Simulation summary

formula & space group & system & method & distance from the Bi atom to its nearest neighbour, P (charge +2) [Å] & displacement of the Bi atom from the lattice site (charge +2) [Å] & distance from the Bi atom to its nearest neighbour, P (charge +1) [Å] & displacement of the Bi atom from the lattice site (charge +1) [Å] \\
\hline
GaAl3P4 & P-43m & Bi on Al's site, an ordered alloy & hybrid DFT (HSE06) & 2.55 & 0.00 & 2.63 & 0.00 \\